DFT results

ZrSi2-type hafnium digermanide / Eliashberg theory (on r2SCAN's linear response, with PBEsol's spin-orbit correction) / Sommerfeld coefficient γ (r2SCAN, SOC-corrected where applicable) 2.36 mJ/(mol K²) / r2SCAN superconducting critical temperature from the anisotropic Eliashberg equations with any spin–orbit coupling (SOC) correction applied 0.0 K / electron-phonon mass enhancement parameter λ 0.32 / r2SCAN-based isotropic Migdal–Eliashberg critical temperature corrected for spin-orbit interaction where applicable 0.0 K / electron–phonon coupling constant times mean square phonon energy (r2SCAN, including any spin–orbit correction) 113 meV² / ω<sub>ln</sub> 16.3 meV
RbCuHfSe3 (space group P21/m) / strained cells' stresses (r2SCAN) / input longitudinal modulus for the AMSET calculation 63 GPa
Gd<sub>4</sub>Te<sub>7</sub> (space group Pban, orthorhombic) / r2SCAN (remark: the magnetic order is undecided) / magnetic moment 0.00 μB/atom
Sr<sub>6</sub>ScGa(BO<sub>3</sub>)<sub>6</sub> (space group R-3, rhombohedral) / r2SCANh, of the electrons alone, at long wavelengths / optical anisotropy Δn 0.021 / index of refraction 1.740